Calculations on Pd4Ge4SeS3 (space group P1, triclinic) with SCAN0 (remark: doubtful: it includes the strain energy of another functional's geometry) yield a PdGeS–PdGeSe mixing energy (Pca21 endmembers as reference) of 7.434 meV atom⁻¹.
Calculations on Pd2Ge2SeS (space group P21) with PBEsol yield a PdGeS–PdGeSe mixing energy (Pca21 endmembers as reference) of 9.484 meV atom⁻¹.